1. InAlSb2 in P3m1, neutral Al-on-In antisite, 36-atom cell: HSE06@PBE calculated width of the largest electronic gap close to E<sub>F</sub> 1.231 eV, calculated HOMO-LUMO gap 1.231 eV
2. WSeTe, In on the W site (In<sub>W</sub>) in a sheet, 1 in every 12 substituted: DFT (PBEsol) calculated width of the largest electronic gap close to E<sub>F</sub> 0.448 eV, calculated HOMO-LUMO gap 0.000 eV
3. HgSO<sub>4</sub>, Au on the Hg site (Au<sub>Hg</sub>) in a sheet, 1 in every 4 substituted: HSE06@PBE (remark: doubtful) calculated width of the largest electronic gap close to E<sub>F</sub> 1.934 eV
4. ordered Sc<sub>0.4</sub>In<sub>0.2</sub>Al<sub>0.4</sub>N in #166: revTPSS calculated width of the largest electronic gap close to E<sub>F</sub> 1.443 eV, calculated HOMO-LUMO gap 1.443 eV
5. ordered Sb<sub>2</sub>Se<sub>1.5</sub>Te<sub>1.5</sub>, Bi on the Te site (Bi<sub>Te</sub>) (site 2 of 3) in a sheet, with 16.7% bismuth: DFT (PBE) (remark: doubtful: the moment doesn't fit the electron count, so bands are partly filled on this k-mesh) calculated width of the largest electronic gap close to E<sub>F</sub> 0.377 eV, calculated HOMO-LUMO gap 0.000 eV
6. ordered PbHf<sub>0.2</sub>Ti<sub>0.8</sub>O<sub>3</sub> in #8, neutral Ti-on-Pb antisite defect (Ti<sub>Pb</sub>) (site 2 of 5), 25-atom simulation cell: PBEsol+U calculated width of the largest electronic gap close to E<sub>F</sub> 1.120 eV, calculated HOMO-LUMO gap 0.000 eV
7. BiSb3Te6, I substituting for Te (site 3 of 6) in a sheet, 1 in 18: r2SCAN meta-GGA calculated width of the largest electronic gap close to E<sub>F</sub> 0.618 eV, calculated HOMO-LUMO gap 0.000 eV
8. ordered InTe<sub>0.25</sub>Se<sub>0.5</sub>S<sub>0.25</sub> in #156: HSE06@PBE calculated width of the largest electronic gap close to E<sub>F</sub> 0.743 eV, calculated HOMO-LUMO gap 0.743 eV